{"compound": "thermal ALD of NiSi on Ni/Si-terminated NiSi(010) (axes b < a < c) from Ni(Me-amd)2, then SiH4, then H2", "system": "doses: 10 Pa for 2 s then 100 Pa for 10 s then 100 Pa for 10 s, with 5 s purges, Me-amd: N,N'-dimethylacetamidinate", "method": "a mean-field microkinetic model on rev-vdW-DF2 (worse than guessing on published processes)", "remark": "this model missed its lab check; growth from the precursor alone may be false; the precursor already loosens a ligand as it lands; the model has no sink for the precursor's carbon, so any that stays limits growth; saturation is unsure, as dense layers rebuild the surface; by-products leave only because the model's crowding weakens their binding; unlimited, CVD-like growth from an endless supply of gas, off the film's composition, with solid C favoured", "net GPC (Ni, 300 °C) [atoms/nm²]": 290, "net GPC (Si, 300 °C) [atoms/nm²]": 590, "net GPC (Ni, 400 °C) [atoms/nm²]": 7800, "net GPC (Si, 400 °C) [atoms/nm²]": 16000}